Simulation summary

rev-vdW-DF2 on r²SCAN+rVV10 geometries run on amorphous ZrO2, reaction Zr-O + HCl → Zr-Cl + H-O of one molecule with one Zr-O bond, at one 2.18 Å bond picked as typical, with the attacked Zr bonded to 7 O, and the leaving O to 3 Zr at angles of 102° and 103° to the bond (remark: the same calculation in r2SCAN+rVV10 missed its lab check on reaction energies; a learned potential made the glass; other bonds change too; the search is unsure in glasses with a metal; the molecule splits at another bond first; the attacked bond doesn't fully break) finished: energy change on reaction, starting from the free gas and the gas-free glass (negative when favoured) = 1.05 eV
r²SCAN+rVV10 run on AlN (wurtzite), Hf content 12.5% of cation sites, compensating cation vacancies 4.17% of cation sites, stress-free, one quasi-random Al40Hf6N48 cell finished: average Bader charge of Al = 2.50 e, average Bader charge of Hf = 2.35 e, average Bader charge of N = -2.38 e
PBE0-D3(BJ)//ωB97X-D3(BJ) run on gas-phase dissociative electron attachment e⁻ + Se(SiMe3)Cl → SeCl⁻ + SiMe3 (remark: not checked against measurements) finished: thermochemical reaction threshold ΔE(0 K) = 0.96 eV
HSE06 ΔSCF on r²SCAN geometries run on amorphous In-Ga-Zn oxide (In:Ga:Zn = 5:1:6), In atom (neighbours O at 2.04, 2.08, 2.17, 2.17 and 2.27 Å; nearest metal Zn at 3.06 Å), defect-free, quenched sample 1 (remark: not checked against measurements; a learned potential made the glass) finished: EB(In 3d) − ⟨EB(In 3d, defect-free film)⟩ = -0.02 eV
transition-state theory on r²SCAN+rVV10 run on OH-terminated amorphous HfO2 (6.7 OH nm⁻²), HfCl4 adsorbed on a full inhibitor layer of HCOOH (bound by HCOOH + OH* → CHO2* + H2O; 6.7 per nm²), less one molecule per cell,, 1.19 nm² cell (remark: not checked against measurements; one patch of a glass that a learned potential made; with estimated vibrations) finished: Arrhenius Ea for molecular desorption at 250 °C = 1.31 eV, log₁₀ of the Arrhenius prefactor for desorption of the intact molecule, in s⁻¹, at 250 °C = 18.2, 150 °C rate constant for desorption as the intact molecule, as log10(k/s⁻¹) = 2.6, 250 °C rate constant for desorption as the intact molecule, as log10(k/s⁻¹) = 5.6, 350 °C rate constant for desorption as the intact molecule, as log10(k/s⁻¹) = 7.6
r2SCAN meta-GGA run on RhSi in Pnma, H trapped at a vacancy of Si, H next to 3 Rh (remark: rough, from a coarse k-mesh) finished: defect relaxation volume = -3.8 Å³
transition-state theory on CCSD(T)//PBE0-D3(BJ) run on the gas-phase reaction SnH3(SH) → SnH2 + H2S (remark: not checked against measurements) finished: decadic logarithm of k∞ in s⁻¹ at a temperature of 200 °C = -6.8, decadic logarithm of k∞ in s⁻¹ at a temperature of 300 °C = -3.2, decadic logarithm of k∞ in s⁻¹ at a temperature of 400 °C = -0.7
ωB97M-V//ωB97X-D3(BJ) run on gaseous OF2, name: oxygen difluoride finished: O 2p character of the orbital vacated on vertical ionization = 62 %, F 2p character of the orbital vacated on vertical ionization = 38 %, √⟨r²⟩ of the orbital emptied upon vertical ionization = 1.1 angstrom
r2SCAN meta-GGA run on amorphous Ga2O3, O atom (neighbours Ga at 1.89 Å (which has 4 O), Ga at 1.93 Å (4 O), Ga at 2.00 Å (5 O); 2.53 Å from the defect) at an O vacancy (charge +1; the missing O was bonded to 3 Ga; nearest metals Ga at 1.8 Å, Ga at 1.8 Å, Ga at 2.8 Å, Ga at 3.1 Å and Ga at 3.6 Å) (remark: not checked against measurements; a learned potential made the glass; this form is never the stable one in HSE06) finished: ¹⁷O isotropic hfcc = -104 MHz, smallest-magnitude principal value of the ¹⁷O hyperfine tensor = -87.0 MHz, principal value of A(¹⁷O) with the second-largest magnitude = -88.0 MHz, ¹⁷O hyperfine coupling Azz (largest-magnitude principal value) = -138 MHz
rev-vdW-DF2 run on reaction Ti(CH3CH(CH3)O)4* → Ti(CH3CH(CH3)O)3(CH3C(CH3)O)* + H* on Al-terminated Al3Ti(110) precovered with 5.9 CH3 per nm², 1.87 nm² cell (remark: this method missed its lab check on clean surfaces' barriers; the barrier may be too low, as DFT didn't follow the whole path; it binds differently on the clean surface) finished: ΔΔE_TS (covered − clean, each vs. gas phase) = 2.39 eV
HSE06-D3(BJ)//r²SCAN+rVV10 run on a-Si3N4 (4.3 F nm⁻², 4.3 NH nm⁻²), etch step (*N)3SiF + F2(g) → (*N)2SiF2 + *NF (F2 breaking the Si-N back bond), at the Si that starts bonded to F at 1.58, N at 1.73, N at 1.77 and N at 1.80 Å, whose 1.80 Å bond breaks, 1.16 nm² cell (remark: one patch of a glass that a learned potential made; one site of one small amorphous model; the surface is metastable, as it has a lower form) finished: calculated pre-reaction bandgap of the thin slab with surface states = 4.96 eV, highest occupied orbital energy of the initial slab on the absolute vacuum scale = -6.93 eV, position of the slab's lowest empty level prior to reaction, with the vacuum level set to zero = -1.96 eV
RPBE run on D022 Al3Hf in I4/mmm, tetragonal, D022 structure (remark: not checked against measurements) finished: (ħω_p,a)² = 24.0 eV², square of the intraband plasma energy along the c axis = 20.5 eV²